Formula  Symmetry  Case  Theory  Remark  Result
CaNbRh2  P4/mmm  (110) surface, 4.4 Å film  rVV10  -  DOS within ~0.2 eV of E_F 0.855 states/eV per atom
tetragonal Ti5Co4Al(110) surface  P4/mmm  4.1 Å slab  r²SCAN  doubtful  surface energy γ 2.1 J m-2
trigonal BaMnS2O8  P321  neutral lithium in an interstitial position, relative to the pure elements, supercell of 36 atoms  r2SCAN+rVV10  doubtful: it includes the strain energy of another functional's geometry  formation enthalpy 0.9 eV
hexagonal PdAu3Cu2In3  P-62m  -  PET-MAD-S 1.6 (machine-learned potential)  -  arithmetic mean of the Voigt and Reuss shear moduli 18.68 GPa; VRH Young's modulus 52.56 GPa; elastic tensor component C11 140.5 GPa; elastic tensor component C12 95.18 GPa; elastic tensor component C13 75.93 GPa; elastic tensor component C33 98.98 GPa